Calculated properties

hybrid DFT (HSE06) run on CaIn6Pd6 [C2/m], neutral antisite indium on the palladium sublattice (site 1 of 2), supercell size: 26 atoms, reference: pure elements (remark: doubtful: it includes the strain energy of another functional's geometry) finished: E_form = 0.79 eV
GW (G0W0@r2SCAN) run on spinel zinc gallate, arsenic substitutional on gallium, sublattice concentration 1/8 finished: calculated largest gap near EF = 2.268 eV, calculated HOMO-LUMO energy gap ΔEHL = 2.268 eV
DFT (r2SCAN) run on As2CdLa2O2Zn [P-4m2], neutral vacant zinc site, supercell size: 32 atoms, reference: pure elements (remark: doubtful) finished: E_form = 1.29 eV
r2SCAN+rVV10 run on NiCu2Al2 [R3m], Ga substituting for Al (next to 6 Al and 6 Cu), 1 in 14 finished: mean density of states in a window of roughly ±0.4 eV centred on EF = 0.473 states/eV per atom
r2SCAN+rVV10+SOC run on Mo2Ta2W3 [C2/m], titanium substitutional on tantalum, sublattice concentration 1/8 finished: mean density of states in a window of roughly ±0.4 eV centred on EF = 0.563 states/eV per atom
DFT-PBEsol run on AsSb5Y6 [C2/m], (010) surface plane, 12.8 Å thin film finished: surface formation energy = 1.12 J/m²
HSE12s run on N3Sc2Zr [Immm], (001) surface plane, 9.5 Å thin film finished: calculated energy band gap = 0.00 eV
DFT (r2SCAN) run on GeIr2SiZr2 [Pmn21] finished: V/N = 16.4 Å^3/atom
optB86b-vdW run on Mo2S3Te [Pmc21], neutral antisite molybdenum on the tellurium sublattice, supercell size: 24 atoms, reference: pure elements (remark: doubtful: it includes the strain energy of another functional's geometry) finished: E_form = 4.05 eV
AM05 run on Ru2NiB2 [P4/mbm] finished: mean density of states in a window of roughly ±0.4 eV centred on EF = 0.647 states/eV per atom
DFT (r2SCAN) run on GeIrSe [P-1], neutral vacant selenium site, calculated in a cell of 36 atoms finished: average outward displacement of the defect's nearest neighbors = 0.060 Å, maximum atomic displacement in the host lattice = 0.191 Å
DFT-PBEsol run on fergusonite LaNbO4 [C2/c], V substituting for La, 1 in 4 finished: total magnetic moment per cell = 2 μ_B
MACE-MPA-0 (machine-learned potential) run on Y2TaBiO8 [I-4m2] finished: aggregate shear-wave velocity VS = 2.272 km s⁻¹, elastic Debye temperature θD = 304.4 K
BEEF-vdW run on As4In2MgSn [I-42m], germanium substitutional on indium, sublattice concentration 1/10 finished: substitution energy = 0.93 eV
AM05 run on AgBiSe3Sr [P21/m], tin substitutional on bismuth, sublattice concentration 1/4 (remark: doubtful: it includes the strain energy of another functional's geometry) finished: substitution energy = 0.40 eV
r2SCAN+rVV10+SOC run on F8Ge2Sn [C2/m], two-dimensional structure, 1L nanosheet finished: VBM depth below vacuum = 7.36 eV